DFT results

formula & case & method & shortest Rh–F separation, defect charge +3 [Å] & displacement of Rh from the lattice site in charge state +3 [Å] & shortest Rh–F separation, defect charge +2 [Å] & displacement of Rh from the lattice site in charge state +2 [Å] & shortest Rh–F separation, defect charge +1 [Å] & displacement of Rh from the lattice site in charge state +1 [Å] \\
\hline
fluorite CaF$_2$ & Rh$_\text{Ca}$ defect & r2SCAN meta-GGA & 2.01 & 0.00 & 1.99 & 0.01 & 2.03 & 0.00 \\